orthorhombic VNbO5 (space group Pnma), Ge dopant on an O site (site 3 of 4), 1 in 20 by r2SCAN meta-GGA → energy of substitution 5.64 eV
tetragonal ZnTi (space group P4/mmm) by r2SCAN meta-GGA → a-axis length 2.851 angstrom, unit cell dimension c 3.740 angstrom
monoclinic Mo2La2C3 (space group C2/m), (010)-oriented surface, 5.1 Å film by DFT (PBEsol) → vacuum work function 2.95 eV
BaCaZn (space group C2/m) by DFT (PBEsol) → K0 18 GPa
A15 V3As, Zr dopant on a vanadium site, 1 in 24 by r2SCAN+SOC (remark: doubtful: it includes the strain energy of another functional's geometry) → energy of substitution 1.35 eV
monoclinic CrNbHfN3 (space group C2/m) by MACE-MPA-0 (machine-learned potential) (remark: not the ground state) → heat of formation -1.06 eV per atom
InCdSbSe, (11-20)-cut slab, about 9 Å thick (on the ordered crystal's own axes), with Bi for the outermost Sb by DFT-LDA → EA 3.99 eV
RhPoBr, neutral vacancy on the Rh sublattice in a sheet, 36-atom cell, from the pure elements by DFT-LDA (remark: doubtful: it includes the strain energy of another functional's geometry) → energy of formation 1.30 eV